Calculated properties

Formula; Symmetry; System; Functional; Remark; ε(0); observed
CsMg4SbBi2; P4/mmm, tetragonal; -; DFT (LDA); doubtful; 17; -
Y2BiSbSe6; Pm, monoclinic; -; DFT-r2SCAN; doubtful; 28; -
KInSi2O6; C2/c; -; DFT-PBEsol; -; 7; -
w-AlN; -; -; DFT-r2SCAN; -; 8; static permittivity 9 (approximate)
SrCa4O5; C2/m, monoclinic; -0.8% biaxial strain in the (001) plane; DFT-r2SCAN; -; 15; -
Bi4O7; P-1, triclinic; +1.5% biaxial strain in the (100) plane; DFT-r2SCAN; -; 38; -
CsRbLi4Cl6; C2/m, monoclinic; -; DFT-PBEsol; -; 12; -
Ag2RbPS4; I-42m, tetragonal; on the lattice of Na2RbPS4; DFT-r2SCAN; -; 14; -
LaTeO3F; P-1; -0.5% uniaxial strain along [100]; DFT-r2SCAN; -; 9; -
rhombohedral LaAlO3; -; -1.5% biaxial strain in the (0001) plane; DFT-PBEsol; -; 26; unstrained LaAlO3 (R-3c): static permittivity 24 (single crystal, 300 K, at 10 GHz)
CaHOF; R3m; -0.8% biaxial strain in the (0001) plane; DFT-r2SCAN; -; 5; -
RbLiZnO2; C2/m, monoclinic; -; DFT-r2SCAN; -; 10; -
KNaNb2O6; R3m, rhombohedral; -; DFT-PBEsol; -; 61; K0.5Na0.5NbO3 (alloy, Amm2): static permittivity 522 (at 10 kHz)
Ag3TaSe4; P-43m, cubic; -; DFT-PBEsol; -; 6; -
InAl4Sb5; Imm2, orthorhombic; -; DFT-PBEsol; doubtful; 14; -
BiScF6; R-3, rhombohedral; -; DFT-r2SCAN; doubtful; 9; -
2H-SiC; P63mc; +2.4% biaxial strain in the (11-20) plane, other dimensions held; DFT-PBEsol; -; 11; unstrained SiC (hexagonal (listed as wurtzite), P63mc): static permittivity 10.32
Ba3MoO6; C2/m; +1% biaxial strain in the (010) plane; r²SCAN+D3(BJ); -; 35; -
CsKS2; Imm2, orthorhombic; -; DFT-PBEsol; -; 6; -
CaMg2H6; P4/mmm, tetragonal; +0.8% biaxial strain in the (110) plane; DFT (LDA); -; 13; -
MgV2S6; C2/m, monoclinic; -; DFT-r2SCAN; doubtful; 17; -
Ga2SeTe2; Cm, monoclinic; -; DFT-PBEsol; doubtful; 14; -
B2CS; I-42d, tetragonal; -; DFT-PBEsol; doubtful; 9; -
ScIn2N3; P-3m1; -; SOGGA; doubtful; 38; -